{"compound": "Li1 Lu15 O40 Ti7 W1", "space_group": "No. 1", "method": "r2SCANh", "theoretical energy band gap [eV]": 3.76}
{"compound": "Ca5 Li8 Mg1 N12 Si4", "space_group": "No. 12", "method": "HSE06", "theoretical energy band gap [eV]": 3.66}